Computed values

r²SCAN+U run on CoO in C2, no. 5 (remark: the magnetic order is undecided) finished: largest atomic magnetic moment = 2.62 μB, μ_0M_s = 0.02 T, magnitude of the spin polarization at the Fermi level = 68 %; vs experiment: CoO (NaCl type): ordered moment 3.8 μB (for Co, low temperature, type 2 structure, moment 11.5 deg from [001], neutron diffraction)
DFT-PBE run on Fe₂CoPd in Fm3̄m, no. 225 finished: largest atomic magnetic moment = 2.97 μB, μ_0M_s = 1.80 T, magnitude of the spin polarization at the Fermi level = 82 %, energy of the lowest non-ferromagnetic order relative to the ferromagnetic state = 109 meV per magnetic atom
DFT-r2SCAN run on VMoCr₂Ge in R3m, no. 160 finished: largest atomic magnetic moment = 2.14 μB, μ_0M_s = 0.00 T, magnitude of the spin polarization at the Fermi level = 0.0 %
r²SCAN+U run on brownmillerite Ca₂MnAlO₅ finished: largest atomic magnetic moment = 3.37 μB, μ_0M_s = 0.43 T, magnitude of the spin polarization at the Fermi level = 100 %, energy of the lowest non-ferromagnetic order relative to the ferromagnetic state = 5 meV per magnetic atom
DFT-r2SCAN run on Y₇Fe₆Co₁₆ in Fm3̄m, no. 225 finished: largest atomic magnetic moment = 2.84 μB, μ_0M_s = 0.95 T, magnitude of the spin polarization at the Fermi level = 53 %, energy of the lowest non-ferromagnetic order relative to the ferromagnetic state = 109 meV per magnetic atom
DFT-r2SCAN run on Na2NiF4 in P21/c finished: largest atomic magnetic moment = 1.69 μB, μ_0M_s = 0.00 T, energy of the lowest non-ferromagnetic order relative to the ferromagnetic state = -44 meV per magnetic atom
DFT-r2SCAN run on MnBr₃ in R3̄c, no. 167 finished: largest atomic magnetic moment = 3.94 μB, μ_0M_s = 0.44 T, magnitude of the spin polarization at the Fermi level = 100 %, energy of the lowest non-ferromagnetic order relative to the ferromagnetic state = 20 meV per magnetic atom
r²SCAN+U+rVV10 run on ScCrF₅ in P2₁/m, no. 11 (remark: the magnetic order is undecided) finished: largest atomic magnetic moment = 3.05 μB, μ_0M_s = 0.00 T, energy of the lowest non-ferromagnetic order relative to the ferromagnetic state = 0.0 meV per magnetic atom
DFT-r2SCAN run on ThV₂Ge₂ in I4/mmm, no. 139 finished: largest atomic magnetic moment = 1.54 μB, μ_0M_s = 0.00 T, magnitude of the spin polarization at the Fermi level = 0.0 %, energy of the lowest non-ferromagnetic order relative to the ferromagnetic state = -62.2 meV per magnetic atom
r²SCAN+U run on Ba4CrF10 in I4 (remark: the magnetic order is undecided) finished: largest atomic magnetic moment = 3.00 μB, μ_0M_s = 0.15 T, energy of the lowest non-ferromagnetic order relative to the ferromagnetic state = 0.0 meV per magnetic atom
r²SCAN+U+rVV10 run on Mn₂Se₂O₇ in C2, no. 5 finished: largest atomic magnetic moment = 3.27 μB, μ_0M_s = 0.00 T, energy of the lowest non-ferromagnetic order relative to the ferromagnetic state = -44 meV per magnetic atom
DFT-PBE run on Ba2PdWO6 in Fm-3m finished: largest atomic magnetic moment = 1.09 μB, μ_0M_s = 0.00 T, energy of the lowest non-ferromagnetic order relative to the ferromagnetic state = -162 meV per magnetic atom
r²SCAN+U run on Co₃RuO₆ in R3, no. 146 finished: largest atomic magnetic moment = 2.47 μB, energy of the lowest non-ferromagnetic order relative to the ferromagnetic state = -153 meV per magnetic atom
r²SCAN+U run on LiCrMoO4 in C2221 finished: largest atomic magnetic moment = 2.40 μB, μ_0M_s = 0.00 T, energy of the lowest non-ferromagnetic order relative to the ferromagnetic state = -36 meV per magnetic atom
r²SCAN+U+rVV10 run on K2MnCl4 in I4/mmm finished: largest atomic magnetic moment = 4.43 μB, μ_0M_s = 0.00 T, energy of the lowest non-ferromagnetic order relative to the ferromagnetic state = -38 meV per magnetic atom
r²SCAN+U run on KCoO2 in I-42d finished: largest atomic magnetic moment = 2.73 μB, μ_0M_s = 0.00 T, energy of the lowest non-ferromagnetic order relative to the ferromagnetic state = -227.9 meV per magnetic atom
DFT-PBE run on GdAsO4 in Cmcm finished: largest atomic magnetic moment = 6.79 μB, μ_0M_s = 0.00 T, energy of the lowest non-ferromagnetic order relative to the ferromagnetic state = -1 meV per magnetic atom
DFT-r2SCAN run on K₃IrO₂ in P4₂/mnm, no. 136 finished: largest atomic magnetic moment = 0.85 μB, μ_0M_s = 0.17 T, energy of the lowest non-ferromagnetic order relative to the ferromagnetic state = 1 meV per magnetic atom
r²SCAN+U run on AcFeMoO₆ in P4/nmm, no. 129 finished: largest atomic magnetic moment = 3.97 μB, μ_0M_s = 0.00 T, energy of the lowest non-ferromagnetic order relative to the ferromagnetic state = -7 meV per magnetic atom
DFT-r2SCAN run on YFe2Co in R-3m finished: largest atomic magnetic moment = 2.76 μB, μ_0M_s = 1.12 T, magnitude of the spin polarization at the Fermi level = 18 %, energy of the lowest non-ferromagnetic order relative to the ferromagnetic state = 98 meV per magnetic atom
r²SCAN+rVV10 run on Ni₁₁Ge₂Te₄ in P4mm, no. 99 (remark: the magnetic order is undecided) finished: largest atomic magnetic moment = 0.17 μB, μ_0M_s = 0.02 T, magnitude of the spin polarization at the Fermi level = 2 %, energy of the lowest non-ferromagnetic order relative to the ferromagnetic state = 1 meV per magnetic atom
r²SCAN+U run on Ba₂EuNiTa₂O₉ in I4/mmm, no. 139 (remark: the magnetic order is undecided) finished: largest atomic magnetic moment = 6.74 μB, μ_0M_s = 0.00 T, magnitude of the spin polarization at the Fermi level = 0.0 %, energy of the lowest non-ferromagnetic order relative to the ferromagnetic state = -3 meV per magnetic atom
r²SCAN+U run on Cs₂HgFeF₆ in Fm3̄m, no. 225 finished: largest atomic magnetic moment = 4.02 μB, μ_0M_s = 0.25 T, energy of the lowest non-ferromagnetic order relative to the ferromagnetic state = 68 meV per magnetic atom
r²SCAN+U run on Ti₇F₂₇ in P1, no. 1 (remark: the magnetic order is undecided) finished: largest atomic magnetic moment = 0.70 μB, μ_0M_s = 0.02 T, energy of the lowest non-ferromagnetic order relative to the ferromagnetic state = 0.0 meV per magnetic atom